Computed values

[DFT-r2SCAN] 4H-carborundum, La_Si, 4H, site Si_k, charge 0, 2S = 1: off-centre shift of lanthanum relative to the lattice site = 0.16 angstrom
[DFT-r2SCAN] wurtzite GaN [P63mc], La on Ga's site, charge +1, 1 unpaired electron (remark: rough, as its electronic state depends on the k-points): off-centre shift of lanthanum relative to the lattice site = 0.18 angstrom